Computed values

1. Al2SbBi (I-42d), (110) surface, 8.8 Å film: r²SCAN ionization potential 4.8 eV
2. GaPt2Mg4Ge (P-6m2), (11-20) slab, thickness t = 4.4 Å: PBEsol E_vac − E_F 3.9 eV
3. rhombohedral Al4C3, germanium on the carbon site (GeC) (5-fold site), 1 out of 27: r²SCAN lattice parameter along the a axis 3.364 angstrom, unit cell dimension c 25.25 angstrom, average distance from the dopant site to its 5 nearest neighbors 2.273 angstrom, per-atom volume change ΔV/V_0 2.865 %
4. Ag7Pd5 (C2/m), (100) slab, thickness t = 6.4 Å: optPBE-vdW (remark: doubtful: it includes the strain energy of another functional's geometry) surface energy σ 1.2 J/m^2
5. IrNb2Si2 (C2/m): HSE06 density of electronic states g(E) within roughly 0.4 eV on either side of the Fermi level 0.327 states/eV per atom
6. Cu3Na2FrP2 (R-3m): r²SCAN E_form -0.4 eV per atom
7. Ag2SrTe2 (P-3m1), (10-11) slab, thickness t = 10.6 Å: PBEsol electron affinity χ 3.2 eV
8. ScBi2Se2S2Cl (Cm): PBEsol volume 24 Å^3/atom
9. CrSc2F8 (C2/m), (110) slab, thickness t = 15.3 Å: r2SCAN+rVV10 surface energy σ 0.9 J/m^2
10. RuMnCrSb (F-43m): PET-OMat-S (machine-learned potential) volume 15 Å^3/atom
11. wurtzite MgTe, silicon on the tellurium site (SiTe), 1 out of 18: PBE0 (remark: doubtful: differences from other cells or methods may come from unequal k-meshes, smearings or other settings) calculated width of the largest electronic gap close to E_F 1.613 eV, calculated occupied-unoccupied gap 1.613 eV [experimental value: undoped MgTe (β, wurtzite, P63mc): band gap 3.49 eV (direct)]
12. Zr4WZn3 (P4/mmm), (110) surface, 4.7 Å film: r²SCAN E_vac − E_F 4.0 eV